DFT results

formula  symmetry  functional  CBM effective mass [m0]
Al1 Ga2 S3  Cm, monoclinic  rev-vdW-DF2  0.32